First-principles data

ωB97M-V//ωB97X-D3(BJ) predicts that the gas-phase dissociative electron attachment e⁻ + Ga(OEt)2 → Ga(OEt) + OEt⁻ (remark: not checked against measurements) has a 0 K thermochemical limit for the reaction of -0.16 eV. r²SCAN-D4//ωB97X-D3(BJ) predicts that the gas-phase dissociative electron attachment e⁻ + SbMe2(iPr) → SbMe(iPr) + CH3⁻ (remark: not checked against measurements) has a 0 K thermochemical limit for the reaction of 2.44 eV. PBE0-D3(BJ)//ωB97X-D3(BJ) gives the gas-phase dissociative electron attachment e⁻ + BMeCl2 → BCl2⁻ + CH3 (remark: not checked against measurements) a 0 K thermochemical limit for the reaction of 3.25 eV. ωB97M-V//ωB97X-D3(BJ) gives the gas-phase dissociative ionization e⁻ + InCl2(OSiMe3) → InCl2 + OSiMe3⁺ (rearranged) + 2 e⁻ (remark: not checked against measurements) a 0 K thermochemical limit for the reaction of 9.65 eV. PBE0-D3(BJ)//ωB97X-D3(BJ) predicts that the reaction WO2(OH)2(g) + e⁻ → WO2(OH)⁺(g) + OH⁻(g) + e⁻ (remark: not checked against measurements) has a 0 K thermochemical limit for the reaction of 12.58 eV. r²SCAN-D4//ωB97X-D3(BJ) gives the gas-phase dissociative electron attachment e⁻ + MoCl(NCMe) → MoCl⁻ + MeCN (NCMe: acetonitrile) (remark: not checked against measurements; a ground state's spin is unsure) a 0 K thermochemical limit for the reaction of 0.35 eV. r²SCAN-D4//ωB97X-D3(BJ) predicts that the gas-phase dissociative electron attachment e⁻ + Hf(NMe2)3(OiPr) → Hf(NMe2)2(OiPr) + NMe2⁻ (remark: not checked against measurements) has a 0 K thermochemical limit for the reaction of 3.42 eV. CCSD(T)//ωB97X-D3(BJ) predicts that the gas-phase ion-pair formation e⁻ + SiMe2(NMe2) → SiMe2⁺ + NMe2⁻ + e⁻ (remark: not checked against measurements) has a 0 K thermochemical limit for the reaction of 10.25 eV. PBE0-D3(BJ)//ωB97X-D3(BJ) predicts that the gas-phase dissociative ionization e⁻ + MnCpF → MnCp⁺ + F + 2 e⁻ (remark: not checked against measurements) has a 0 K thermochemical limit for the reaction of 12.04 eV. r²SCAN-D4//ωB97X-D3(BJ) gives the gas-phase dissociative ionization e⁻ + TeCl(OiPr) → TeCl + OiPr⁺ (rearranged) + 2 e⁻ (remark: not checked against measurements) a 0 K thermochemical limit for the reaction of 7.85 eV. ωB97M-V//ωB97X-D3(BJ) predicts that the gas-phase dissociative ionization e⁻ + n-C3F7OCH3 → n-C3F7 + OCH3⁺ (rearranged) + 2 e⁻ (parent molecule: heptafluoropropyl methyl ether) has a 0 K thermochemical limit for the reaction of 11.43 eV. ωB97M-V//ωB97X-D3(BJ) gives the gas-phase ion-pair formation e⁻ + AlMe(NCO) → AlMe⁺ + NCO⁻ + e⁻ (remark: not checked against measurements) a 0 K thermochemical limit for the reaction of 7.87 eV.